Simulation summary

Within HSE06 + SOC, the CdS$_{0.375}$Se$_{0.5625}$Te$_{0.0625}$–ZnTe heterointerface (substrate: ZnTe(001)) is found to have an electron barrier from CdS$_{0.375}$Se$_{0.5625}$Te$_{0.0625}$ into ZnTe of 1.34 eV, a hole barrier from CdS$_{0.375}$Se$_{0.5625}$Te$_{0.0625}$ into ZnTe of -0.777 eV, a calculated bandgap of CdS$_{0.375}$Se$_{0.5625}$Te$_{0.0625}$ of 1.43 eV and a calculated bandgap of ZnTe of 1.99 eV.

cubic LiCl(100) on an orthorhombic Sr$_{2}$Sn(001) substrate was studied in r2SCAN+rVV10 with HSE06 band edges, where its hole barrier from LiCl into Sr$_{2}$Sn equals -5.39 eV and its electron barrier from Sr$_{2}$Sn into LiCl equals 1.97 eV.

Within r2SCAN+rVV10 with HSE06 band edges, orthorhombic SrZrO$_{3}$(010) with a cubic Pd$_{3}$Sn(100) overlayer (remark: this method failed a lab check: a barrier's change between two metals on one substrate) is found to have a Schottky barrier to the conduction band of 2.66 eV and a Schottky barrier to the valence band of 2.64 eV.

Fm-3m CdO(100) on Imm2 SrSi6N8(100) was studied in r2SCAN+rVV10 with HSE06 band edges, where its hole barrier from CdO into SrSi$_{6}$N$_{8}$ equals -0.467 eV and its electron barrier from SrSi$_{6}$N$_{8}$ into CdO equals -4.03 eV.

a film of tetragonal CoSn$_{2}$(101) on tetragonal Ba$_{2}$ZrO$_{4}$(001) was studied in r2SCAN+rVV10 (remark: this method failed a lab check: work of separation), where its work of separation (WoS) equals 0.709 J/m^2.

orthorhombic CaCl$_{2}$(110) on a SnSe(100) [Pnma] substrate was studied in r2SCAN+rVV10 with HSE06 band edges, where its hole barrier from CaCl$_{2}$ into SnSe equals -4.34 eV and its electron barrier from SnSe into CaCl$_{2}$ equals 1.72 eV.

Within r2SCAN+rVV10, Ni(001)/olivine-type Mg$_{2}$SiO$_{4}$(100) is found to have an equilibrium interfacial distance d$_{0}$ of 1.97 Å.

Within DFT (r2SCAN), infinite-layer SrCuO2 [P4/mmm] is found to have a heat of formation of -1.9 eV/atom.